r2SCAN meta-GGA gives VW8AlSi2 [P42/mmc] a TD-DFT reflectivity R at λ = 58.4 nm of 36.0 %, a TD-DFT reflectivity R at λ = 30.4 nm of 0.32 %, a TD-DFT optical penetration depth δ_p at λ = 58.4 nm of 7.9 nm and a TD-DFT optical penetration depth δ_p at λ = 30.4 nm of 24.9 nm.